Crystal  Space group  System  Method  Result
ordered InAs0.4Sb0.6  C2/m  neutral Sb-on-In antisite (site 3 of 3), 30-atom cell, from the pure elements  GGA-PBEsol  formation enthalpy 0.1 eV
Sn4Si9C  Cm  -  GGA-PBEsol  volume 21 A^3/atom